DFT results

At the GGA-PBE level, a (11-20) film of InGaAlAs3 (about 8 Å thick (on the ordered crystal's own axes), with Sb for the outermost As) shows an ionization potential of 4.81 eV. According to HSE06@PBE, the K₂Se₃(110) surface in #36 (12.0 Å film) has an ionization potential of 4.79 eV. At the GGA-PBEsol level, a 2D sheet of BN in #187 (2 layers) (remark: doubtful) shows an ionization potential of 5.94 eV. According to GGA-PBEsol, a thin film exposing the (110) face of Cd₂As₂O₇ (about 11 Å thick) has an ionization potential of 7.30 eV.